formula, symmetry, functional, result
orthorhombic LiSr4BiTe3, No. 57, HSE06 hybrid DFT, theoretical band gap 1.8 eV
rhombohedral WPtAg, No. 166, r2SCAN meta-GGA, volume 16 Å³ per atom
TaWTcC2N, Amm2, r2SCAN meta-GGA, volume 10 Å³ per atom
monoclinic AlIrV2O8, No. 12, r2SCAN+U, bulk modulus 182 GPa
YV7O19, P63mc, an optimally tuned hybrid with spin-orbit coupling, theoretical band gap 5.3 eV
tetragonal Zn7Be24GeTe32, No. 111, r2SCANh, theoretical band gap 1.8 eV
trigonal Cs2K4SeS2, No. 164, HSE06 hybrid DFT, volume 39 Å³ per atom
orthorhombic rubidium perrhenate(111) slab, No. 62, r2SCAN+rVV10, surface energy 0.3 J/m²
monoclinic La7Sc8ThO24, No. 6, r2SCAN meta-GGA, Young's modulus 210 GPa
B2 TiRu(110) slab, No. 221, r2SCAN meta-GGA, work function 4.5 eV
Pt3AgSn4, P-3m1, r2SCAN meta-GGA, volume 21 Å³ per atom
triclinic Te3SO12, No. 2, HSE06 hybrid DFT, theoretical band gap 2.0 eV